Simulation summary

With rev-vdW-DF2, we obtain for SiCl2F2 on the Si-terminated C49-TiSi2(021) surface (a < c < b) (remark: this method missed its lab check) an adsorption energy (negative values indicate binding) of -0.29 eV and a ΔE_form (ref. HF(g), SiH4(g), HCl(g), H2(g)) of -4.42 eV.
Calculations on the PH3 adsorbate on Co(0001) with RPBE//rev-vdW-DF2 (remark: the same calculation in rev-vdW-DF2 missed its lab check; some starts fell apart, so it may be short-lived) yield an adsorption energy (negative values indicate binding) of -0.76 eV.
With r²SCAN+rVV10//rev-vdW-DF2, we obtain for MoCl5 adsorbed on Mo(321) (remark: the same calculation in rev-vdW-DF2 missed its lab check; some starts fell apart, so it may be short-lived) an adsorption energy (negative values indicate binding) of -7.63 eV and a formation energy, ΔE_form, using solid Mo, HCl gas and H2 gas as references of -8.40 eV.
With rev-vdW-DF2, we obtain for Si5H12 on the bare copper (111) surface (intact molecule, surface coverage 1.14 nm^-2) (remark: the same calculation in r2SCAN+rVV10 missed its lab check; partly dissociated, with a bond stretched by over 18%; at best metastable, as a reacted form is lower in r2SCAN+rVV10) an E_ads (negative for stable adsorption) of -1.97 eV.
With vdW-DF2, we obtain for NH3 adsorbed on bare Ag(111) (coverage 0.87 per nm², intact) (remark: the same calculation in r2SCAN+rVV10 missed its lab check) an E_ads (negative for stable adsorption) of -0.39 eV.
With HSE06-D3//r²SCAN+rVV10, we obtain for As(NMe2)3 adsorbed on hydroxylated α-Al2O3(0001), with 15.3 bridging OH per nm² (intact molecule, surface coverage 0.73 nm^-2) (remark: not checked against measurements) an E_ads (negative for stable adsorption) of -0.91 eV.
With r²SCAN+rVV10, we obtain for Br on freestanding ML-MoS2 (coverage of 0.72 nm⁻²) (remark: not checked against measurements) an E_ads (negative for stable adsorption) of -0.72 eV and a ΔE_ads relative to ½ Br2(g) of 0.45 eV.
Calculations on NH3* on O-precovered Ir(111), 7.8 O nm⁻² (surface cell area 1.03 nm²) with rev-vdW-DF2 (remark: this method missed its lab check on clean surfaces) yield an adsorption energy (negative values indicate binding) of -1.22 eV and a change in E_ads with respect to the pristine surface (positive = less strongly bound) of 0.09 eV.